DFT results

Within transition-state theory with Eckart tunneling on r2SCAN-D4//ωB97X-D3(BJ), the abstraction reaction RuF5 + CH3 → RuF4 + CH3F in the gas phase (remark: not checked against measurements; overstated, as the saddle lies below the reactants) is found to have a log₁₀ of the rate coefficient in cm³ molecule⁻¹ s⁻¹ at 100 °C in the high-pressure limit of -10.8, a log₁₀ of the rate coefficient in cm³ molecule⁻¹ s⁻¹ at 200 °C in the high-pressure limit of -11.2, a log₁₀ of the rate coefficient in cm³ molecule⁻¹ s⁻¹ at 300 °C in the high-pressure limit of -11.5 and a log₁₀ of the rate coefficient in cm³ molecule⁻¹ s⁻¹ at 400 °C in the high-pressure limit of -11.7.